Crystal, System, Functional, Remark, "max. Cl depth relative to the highest host atom (positive below, negative above) [Å]", Distance of closest approach between the projectile and any F atom [Å], Distance of closest approach between the projectile and any Si atom [Å], Highest recoil energy among the slab's silicon atoms [eV], Highest recoil energy among the slab's fluorine atoms [eV]
F-Si(100)(2×1) with one Si-F bond on each dimer atom, "one impact of a neutral 25 eV Cl atom, normal incidence, impact parameter 1.31 Å to Si (2.5 Å below the top) and 0.63 Å to another Si (3.9 Å below the top), slab at 0 K", r2SCAN molecular dynamics, "one trajectory, not a mean", 4.48, 2.14, 1.59, 10.36, 0.39